Simulation summary

1. trigonal Ag1 Au1 In2 Pd2 [P3m1, no. 156], +3% biaxial strain in (0001), no Poisson relaxation: GGA-PBEsol (remark: doubtful) energy relative to the unstrained cell 29.19 meV/atom
2. orthorhombic Ba1 O5 Ti2 [Pnma, no. 62], uniaxial strain ∥ [010]: +1.6%: GGA-PBEsol energy relative to the unstrained cell 1.752 meV/atom, uniaxial stress, positive in tension 2.635 GPa
3. trigonal O1 Zn1 [P3m1, no. 156], under biaxial strain of +2.4% in the (0001) plane: rigid-ion Morse (force field) energy relative to the unstrained cell 8.741 meV/atom, mean in-plane stress, positive in tension 4.878 GPa
4. trigonal Au2 Ca3 Mg2 P4 [P-3m1, no. 164], [0001]–[1-100] shear strain: +1.2%: PET-OMAD-S (machine-learned potential) energy relative to the unstrained cell 0.344 meV/atom, shear stress 0.445 GPa
5. orthorhombic Co1 Ge1 Zr1 [Pnma, no. 62], uniaxial strain ∥ [010]: -2%: PET-OMAD-S (machine-learned potential) energy relative to the unstrained cell 2.340 meV/atom, uniaxial stress, positive in tension -2.461 GPa
6. trigonal Ag2 As2 Ba1 Ca1 [P-3m1, no. 164], +1.5% strain along [11-20], no Poisson relaxation: PET-OMat-S (machine-learned potential) energy relative to the unstrained cell 1.966 meV/atom, uniaxial stress, positive in tension 1.616 GPa
7. Ruddlesden-Popper Sr2TiO4, [110]–[001] shear strain: +4.5%: GGA-PBEsol energy relative to the unstrained cell 5.976 meV/atom, shear stress 3.181 GPa
8. trigonal Ba3 Nb2 O9 Sr1 [P-3m1, no. 164], [0001]–[11-20] shear strain: +6.75%: r²SCAN energy relative to the unstrained cell 13.60 meV/atom, shear stress 4.093 GPa
9. K2PbCl4 [C2/m], +1.6% biaxial strain in the (001) plane, other dimensions held: GGA-PBEsol energy relative to the unstrained cell 0.980 meV/atom, mean in-plane stress, positive in tension 0.569 GPa
10. trigonal Al4 Ga4 S1 Se7 [P3m1, no. 156], under biaxial strain of +1.5% in the (0001) plane: r2SCAN+D3(BJ) energy relative to the unstrained cell 4.175 meV/atom, mean in-plane stress, positive in tension 1.789 GPa
11. tetragonal Cu1 Mg1 Rb1 Te2 [I-4m2, no. 119], +3% strain along [110], no Poisson relaxation: PET-OMAD-S (machine-learned potential) energy relative to the unstrained cell 3.279 meV/atom, uniaxial stress, positive in tension 1.150 GPa
12. hexagonal Ge2Bi2Te5, -2.4% biaxial strain in (0001), no Poisson relaxation: LDA energy relative to the unstrained cell 12.78 meV/atom, mean in-plane stress, positive in tension -3.038 GPa